Task: estimate the r2SCAN result for Ca3Hg3Sb4 in I-43d.
Answer: cell volume per atom 28 A^3/atom

Q: What does r2SCAN give for C5Cd3V10 in P-3m1?
A: The cell volume per atom is 12 A^3/atom.

Task: estimate the HSE06+D3 result for AsCu2NaS4 in I-42m.
Answer: cell volume per atom 19 A^3/atom

Task: estimate the r2SCAN result for Cs2Pd3Se4 in Fmmm.
Answer: cell volume per atom 30 A^3/atom

Q: What does r2SCAN give for RePt in P-3m1?
A: The cell volume per atom is 15 A^3/atom.

Q: What does r2SCAN give for AlPd2Zn in I4/mmm?
A: The cell volume per atom is 14 A^3/atom.

Task: estimate the r2SCAN result for CaIn2Ir in Pnma.
Answer: cell volume per atom 22 A^3/atom

Task: estimate the r2SCAN result for O7SrTe2 in Imma.
Answer: cell volume per atom 14 A^3/atom

Task: estimate the r2SCAN result for H6IrK2Na in Fm-3m.
Answer: cell volume per atom 13 A^3/atom

Task: estimate the r2SCAN result for GeY in Cmcm.
Answer: cell volume per atom 25 A^3/atom

Task: estimate the r2SCAN+U+rVV10 result for O3OsTi in R-3.
Answer: cell volume per atom 10 A^3/atom

Q: What does LDA give for Ga2Ni3Sb in P6/mmm?
A: The cell volume per atom is 14 A^3/atom.

Q: What does r2SCAN give for ordered LiTa0.5Nb0.5O3 in R3?
A: The cell volume per atom is 11 A^3/atom.

Task: estimate the PBEsol result for BiPdRhZn in Cmcm.
Answer: cell volume per atom 17 A^3/atom

Task: estimate the r2SCAN result for Al7Co17Ti8 in Fm-3m.
Answer: cell volume per atom 12 A^3/atom

Q: What does HSE06 give for LaN3W in Pca2_1?
A: The cell volume per atom is 13 A^3/atom.

Q: What does r2SCAN give for As3BiGa5Ge in Cm?
A: The cell volume per atom is 24 A^3/atom.

Q: What does r2SCAN give for B2GeTaW4 in I4/mcm?
A: The cell volume per atom is 13 A^3/atom.

Task: estimate the PBEsol result for Al5Cs2Ru12Sn2Zr9 in P-4m2.
Answer: cell volume per atom 20 A^3/atom

Task: estimate the r2SCAN result for Al4Ru4Ta in Cmmm.
Answer: cell volume per atom 14 A^3/atom

Task: estimate the r2SCAN result for NaLiMg2Sb2O8 in I-4.
Answer: cell volume per atom 12 A^3/atom

Task: estimate the r2SCAN result for C4CsIn in P6/mmm.
Answer: cell volume per atom 22 A^3/atom

Task: estimate the HSE06 result for La5O12Sc3 in P-1.
Answer: cell volume per atom 14 A^3/atom

Task: estimate the r2SCAN result for Cu2LaO8Sr3 in Amm2.
Answer: cell volume per atom 13 A^3/atom